- MgAl2O4 spinel (Fd-3m), Mn substituting for Al, 1 in 16: PBEsol net spin moment of the cell 4 μB, largest spin moment on one atom 3.602 μB
- La3NbO7 (lanthanum niobium oxide) (Cmcm, no. 63), cerium substitutional on lanthanum (4-fold site), 1 out of 12: HSE06 (remark: doubtful) net spin moment of the cell 1 μB